Computed values

HfO₈SiSn₂ (Cmmm)
functional: rMS-RPBEl
remark: doubtful: it includes the strain energy of another functional's geometry
formation enthalpy: -2.11 eV atom⁻¹